a Si dangling bond (backed by three O) with As in place of the Si near the interface of SiO2 on Si0.5Ge0.5(001) strained to Si, 3.2 Å into the amorphous SiO2 from interface 2 | HSE06 hybrid DFT (remark: one site in one model; shallow levels aren't counted) | sole stable charge state within the Si0.5Ge0.5 band gap 0.00 e